Calculations on cleavage on the (100) plane of BeSe (F-43m) (with a stepped cut in a cell of 5.17 × 5.17 Å) with PBEsol on rescaled r2SCAN geometries (remark: not checked against measurements; may depend on the slab's thickness) yield a relaxed work of separation (both faces together, for the lowest structure found in r2SCAN) of 2.02 J/m².
With r²SCAN, we obtain for the bound S–vacancy pair, with the vacancy on the Si site, in Ni2Si (Pnma, orthorhombic) (S adjacent to 9 Ni) (remark: rough, from a coarse k-mesh) a relaxation volume of 1.9 Å³.
With PBEsol + non-self-consistent spin-orbit coupling on rescaled r2SCAN geometries, we obtain for a free-standing (0001) nanofilm (thickness 1.3 nm) of NTa (P-6m2, hexagonal) (9 atomic layers, Ta-terminated on both sides, ordered N adlayer of 6.7 atoms/nm² on the top surface, T = 300 K, transport along [11-20]) (remark: not checked against measurements; a slightly lower magnetic state may exist; for the clean film: functionals differ widely on its moments) a ratio to the clean film's ballistic conductance (along the same crystal direction) of 0.928.
Calculations on anatase TiO2 with 1 Er for Ti and 1 Ta for Ti in 16 formula units (lowest arrangement found, stress-free, space group P1, the ideal anatase cell's axes a ≤ b) with PBEsol on r2SCAN+rVV10 geometries (remark: not checked against measurements) yield a mean Born effective charge of Er along a of 4.45 e, a mean Born effective charge of Er along b of 4.22 e, a mean Born effective charge of Er along c of 4.14 e, a mean Born effective charge of O along a of -3.15 e, a mean Born effective charge of O along b of -3.17 e and a mean Born effective charge of O along c of -2.78 e.
With LAK with a full core hole on r2SCAN geometries, we obtain for an O atom (neighbours Ga at 1.89 Å (which has 4 O), Ga at 1.89 Å (4 O), Zn at 2.09 Å (5 O), Zn at 2.16 Å (4 O)) in non-crystalline Ga-Zn oxide of metal composition Ga:Zn = 1:1 (pristine structure from quench run 5, 1 eV line broadening, absolute energy scale set by the measured peak of ZnO) (remark: not checked against measurements; a learned potential made the glass) a peak cross-section of the O K-edge absorption (1st of 2 peaks) of 1.60 Mb and a peak cross-section of the O K-edge absorption (2nd of 2 peaks) of 0.44 Mb.
Calculations on the vapor-phase conversion of SiH2(CH3)2 and AlH3 into SiH3CH3 and AlH2(CH3) by exchange of ligands with ωB97X-D3(BJ) yield a reaction entropy at 298 K and 1 bar of 21.7 J/(mol K) and a zero-point contribution to the reaction enthalpy of 0.7 kJ/mol.
Calculations on a Zn atom (bonded to 4 O; to 5 O without the defect; 3.66 Å from the defect) at an O vacancy holding one H (charge +1; as H on metal; the missing O was bonded to 1 In, 2 Ga and 1 Zn; nearest metals Ga at 1.8 Å, In at 2.0 Å, Ga at 2.6 Å, Zn at 3.1 Å and Ga at 3.2 Å) in In-Ga-Zn oxide (amorphous, 3:2:1 metal atomic ratio) with HSE06 on r2SCAN geometries (remark: such values missed their lab check; a learned potential made the glass) yield a quadrupole coupling C_Q of ⁶⁷Zn of 16.7 MHz.
With PBEsol at r2SCAN's lattice, we obtain for the oxygen-carbon pair (O(N)–C(N)) in zincblende BN (charge 0, Cs symmetry, atom: the defect's C, with 4 B as neighbours) a single-atom (Einstein) wavenumber (stiffest axis, with all other atoms held) of 1031 cm-1.
With DD-PBE0 on HSE06 geometries, we obtain for C on O's site next to Y on Hf's site in HfZrO4 (Pc) (polar orthorhombic phase, Hf and Zr in alternate (001) planes, charge 0, spin 1/2, on the O site with 2 Hf and 2 Zr at a mean 2.19 Å, about C1 symmetry, nucleus: Zr with 7 O at 1.99 to 2.28 Å, 4.54 Å from the atom with the most spin) (remark: this charge is never the stable one; the isotropic part lacks core polarization) an axial ⁹¹Zr hyperfine coupling b (A∥ = a + 2b) of -0.98 MHz.
Calculations on an MFM capacitor at V = 0 (film: Pca21 ZrO2 (001), both electrodes: Mo (110)) (8 cation planes thick, bcc Mo strained to fit the film, abrupt single-domain model, polarization counted from cubic fluorite, with 1/2 O removed and 1/2 F added for each outermost cation at its top interface, polarized away from the top interface, planes counted from the interface that the polarization points away from) with r2SCAN+rVV10 (remark: not checked against measurements) yield a density of states at the Fermi level in cation plane 7 of 0.0082 per eV per cation and a density of states at the Fermi level in cation plane 8 of 0.16 per eV per cation.
Calculations on a hydroxyl's H at interstitial H (charge -1; with two electrons trapped on metals) in non-crystalline In-Zn oxide of metal composition In:Zn = 1:2 with r²SCAN (remark: such values missed their lab check, which had only other elements; a learned potential made the glass; most sites may ionize in a larger cell; most sites include a lasting rearrangement of the glass; most sites are probably less stable than at charge +1) yield a size of the quadrupole coupling C_Q of ²H (mean over the 8 sites where its O is bonded to 1 In and 2 Zn) of 0.252 MHz, a size of the quadrupole coupling C_Q of ²H (mean over the 3 sites where its O is bonded to 2 Zn) of 0.251 MHz and a size of the quadrupole coupling C_Q of ²H (mean over the 7 sites where its O is bonded to 3 Zn) of 0.262 MHz.
Calculations on gaseous TeMe(NHtBu) (name: (tert-butylamido)(methyl)tellurium) with CCSD(T)//ωB97X-D3(BJ) (remark: not checked against measurements) yield a vertical ionization energy of 7.74 eV, an adiabatic electron affinity of 0.07 eV and an anion vertical detachment energy of 1.21 eV.
Calculations on Ni at the hcp Ru Σ13 (31-40)[0001] symmetric tilt boundary (one segregated atom for every 0.83 nm² of boundary) with r²SCAN (remark: not checked against measurements; the host has moments that may be an artifact) yield a free-surface segregation energy from a substitutional site in bulk Ru (negative if bound) (solute at its most stable site on either fracture surface) of -0.93 eV.
With PBEsol ΔSCF on r2SCAN+rVV10 geometries, we obtain for an O atom (in a molecule with no bond to the surface; bonded to C and Si; one of 3 alike) of intact adsorbed Si(nPr)(OMe)3 on NH2/NH-terminated β-Si3N4(0001) with 6.0 NH2 nm⁻² and 6.0 NH nm⁻² (at a coverage of 0.67/nm²) (remark: not checked against measurements) a core-level O 1s binding-energy shift (relative to O bonded to C and Si in gaseous Si(nPr)(OMe)3) of -0.45 eV.
Calculations on a 2-atom Co cluster on bare rutile TiO2(110) (lowest form found, unreacted with the surface) with r2SCAN+rVV10 (remark: this method missed its lab check; an atom lies within the surface; the lowest form lies wholly beneath the top layer; depends on the slab's thickness; the reference is hcp Co, though this method puts fcc lower) yield an energy per atom relative to the bulk metal of 1.64 eV.
With r²SCAN, we obtain for Ga-site Sc at an a+c mixed threading dislocation (TMD) in GaN (P63mc, hexagonal) (b = 1/3⟨11-23⟩, line direction [0001], slip plane (1-100), lowest-energy core found, one defect every 10.4 Å along the line) (remark: this method missed its lab check in Si; may not be converged with the cell's size; the clean core glided as it trapped holes) a binding energy to the dislocation (positive if they attract, Fermi level 0.5 eV above the valence band) of 1.33 eV and a binding energy to the dislocation (positive if they attract, Fermi level 1.99 eV above the valence band) of 1.33 eV.